PET-MAD-S 1.6 (machine-learned potential) predicts that Na5H4F in C2/m, No. 12 has an energy of formation of -0.81 eV/atom.
MACE-MPA-0 (machine-learned potential) predicts that Ag6AsPS6 in R3, No. 146 (remark: doubtful: it relaxed to a cell whose proportions differ from the given one's by over 8%) has an energy of formation of -0.11 eV/atom.
PET-OMat-S (machine-learned potential) gives SrPt4P6 in C2/c an energy of formation of -0.83 eV/atom.
r²SCAN gives Ti6ZrSi4 in R-3m, No. 166 an energy of formation of -0.66 eV/atom.
mBEEF gives Sc2La2N2O3 in Cm, No. 8 (remark: doubtful: it includes the strain energy of another functional's geometry) an energy of formation of -2.68 eV/atom.
SevenNet-l3i5 (machine-learned potential) predicts that Cd8Te3Se4S in Cm, No. 8 has an energy of formation of -0.55 eV/atom.
WC predicts that HfTlSe2Cl in P21/m, No. 11 (remark: doubtful: it includes the strain energy of another functional's geometry) has an energy of formation of -1.20 eV/atom.
BEEF-vdW gives HfZrCoSi2 in C2/m (remark: doubtful: it includes the strain energy of another functional's geometry) an energy of formation of -0.86 eV/atom.
GGA-PBEsol predicts that GaRu4Y4 in C2/m, No. 12 has an energy of formation of -0.34 eV/atom.
SOGGA gives MgLa4Cu in P4/mmm (remark: doubtful: it includes the strain energy of another functional's geometry) an energy of formation of 0.00 eV/atom.
PET-OMat-S (machine-learned potential) gives GaMg3 in Cmcm, No. 63 an energy of formation of -0.10 eV/atom.
r²SCAN predicts that Nb2ScYO8 in I-4, No. 82 has an energy of formation of -3.44 eV/atom.